DFT results

When La4SOSe4 (space group Amm2) is calculated with GGA-PBEsol, the absorption edge at α = 10 μm⁻¹ is 2.500 eV, the reflectance at 589 nm is 29.83 %, the RI at 589 nm is 3.374, the extinction coefficient at 589 nm is 0.317, the RI at 193 nm is 1.853 and the extinction coefficient at 193 nm is 2.043. When rock-salt potassium bromide is calculated with mTASK, the absorption edge at α = 10 μm⁻¹ is 9.857 eV, the reflectance at 589 nm is 3.139 %, the RI at 589 nm is 1.431, the extinction coefficient at 589 nm is 0.000, the RI at 193 nm is 1.525 and the extinction coefficient at 193 nm is 0.000. Measurements on KBr (Fm-3m) find a refractive index of 1.53 (infrared window). When orthorhombic HfZrO4 (hafnium zirconate) (space group Pmn21) is calculated with rMS-RPBEl, the absorption edge at α = 10 μm⁻¹ is 5.060 eV, the reflectance at 589 nm is 17.74 %, the RI at 589 nm is 2.456, the extinction coefficient at 589 nm is 0.000, the RI at 193 nm is 3.251 and the extinction coefficient at 193 nm is 1.013. When Bi2OS2 (space group P4/nmm) is calculated with HSE12, the absorption edge at α = 10 μm⁻¹ is 2.028 eV, the reflectance at 589 nm is 40.10 %, the RI at 589 nm is 4.382, the extinction coefficient at 589 nm is 0.543, the RI at 193 nm is 1.678 and the extinction coefficient at 193 nm is 2.533.